Calculated properties

β-Si3N4(0001) with 6.0 NH2 and 6.0 NH per nm², band of the antisymmetric N-H stretch of weakly hydrogen-bonded NH2 bonded to Si (4 modes per cell) at the reacting site before the step N-MoF5* + NH3 → N-MoF4(NH2)* + HF (earlier: MoF6 binds at N-H and loses F as HF; one surface proton had also moved), 1.5 nm² cell by rev-vdW-DF2 (remark: not checked against measurements) -> infrared band strength per cell for out-of-plane polarisation 13 km/mol
alpha-cristobalite SiO2 (101) surface carrying 4.9 × 10¹⁴ single silanols/cm², band of the C-C stretch of CH bonded to two C (mixed with the bend of CH bonded to two C; the 2nd highest in wavenumber of 4 such; one mode per cell) at the reacting site after the step O-H* + SiPh(OMe)3 → O-SiPh(OMe)2* + MeOH, A_cell = 1.6 nm² by GGA-PBEsol (remark: not checked against measurements; the product may have lower forms; rough, from few k-points) -> IR intensity per cell summed over both in-plane directions 0.1 km/mol
otherwise hydrogen-terminated Si(110) surface, band of the antisymmetric Ge-H stretch of GeH3 bonded to Si (one mode per cell) at the reacting site after the step GeH4(g) → GeH3* + H* (at two bonded surface atoms (bare Si and bare Si)), A_cell = 1.3 nm² by rev-vdW-DF2 (remark: not checked against measurements; the product may have lower forms) -> infrared band strength per cell for out-of-plane polarisation 0.2 km/mol